Computed values

When an O atom (bonded to 3 In and 1 Ga; to 3 In without the defect; 3.38 Å from the defect) at an O vacancy (charge +2; the missing O was bonded to 3 In and 1 Ga; nearest metals Ga at 1.9 Å, In at 2.3 Å, In at 2.5 Å, In at 2.5 Å and In at 3.4 Å) in amorphous In-Ga-O with In:Ga = 3:1 is calculated with HSE06 on r2SCAN geometries (remark: such values missed their lab check; a learned potential made the glass; includes a lasting rearrangement of the glass), the quadrupole coupling C_Q of ¹⁷O is -1.89 MHz. We ran r2SCAN+rVV10 on the reaction RuO4 → RuO3* + O* at a full inhibitor layer of HCOOH (bound by HCOOH → CHO2* + ½ H2; 7.6 per nm²) on Ru (0001), bare (A = 1.57 nm² per cell) (remark: not checked against measurements; other bonds change too; the top may be a constrained point on the way into the layer) and found that its transition-state energy (relative to the separated reactants) is -0.55 eV and its shift of the transition-state energy by the inhibitor (inhibited less uninhibited surface, each at its best site) is 4.71 eV. When the reaction O-H* + Si2H6 → O-SiH2(SiH3)* + H2 on a-SiO2 with an OH site density of 4.1 sites/nm² (A = 1.45 nm² per cell) is calculated with ωB97M-V//r2SCAN+rVV10 (remark: r2SCAN+rVV10 missed its lab check on barriers; one patch of a glass that a learned potential made; the slab has a lower form), the activation barrier (from the adsorbed state) is 1.83 eV and the transition-state energy (relative to the separated reactants) is 1.27 eV. When Br in place of one N atom 4.3 Å below the TiN(100) surface is calculated with rev-vdW-DF2 (remark: this method missed its lab check on pure metals), the substitution energy (Br taken from gaseous HBr minus ½ H2, N returned to gaseous NH3 minus 3/2 H2) is 6.47 eV. When the band of the Si-N stretch of NH2 bonded to Hf and Si (mixed with the motion of the slab's own bonds; one mode per cell) at the reacting site after the step N-H* + Hf(NEtMe)4 → N-Hf(NEtMe)3* + HNEtMe on (0001) face of beta-Si3N4 carrying 6.0 NH2 sites and 6.0 NH sites per nm² (in-plane cell area of 1.5 nm²) is calculated with rev-vdW-DF2 (remark: the product may have lower forms), the mean length of the stretching bonds is 1.770 Å. When an O atom (bonded to 3 In at 2.07 to 2.16 Å) in amorphous InGaZnO4 with a low mass density of 5.24 g cm⁻³ (defect-free quenched configuration #5) is calculated with r2SCAN with semicore states (remark: such values missed their lab check; a learned potential made the glass), the quadrupole coupling C_Q of ¹⁷O is 4.38 MHz. When HfO2 (polar orthorhombic, No. 29) doped with Al and V on 6.25% and 6.25% of the cation sites respectively (σ = 0, single SQS configuration, Hf28Al2V2O64) is calculated with HSE06 (remark: not checked against measurements; the polar phase is strongly distorted), the calculated band gap (counting any defect levels) is 3.64 eV. We ran RPBE at r2SCAN's lattice on the carbon-silicon pair (C_O–Si_Hf) in monoclinic hafnium oxide (charge +2, at a 3-fold site of O, C1 symmetry, local vibrational mode: the highest of 2) (remark: its lab check passed, but had no case like this) and found that its harmonic wavenumber is 1020 cm-1.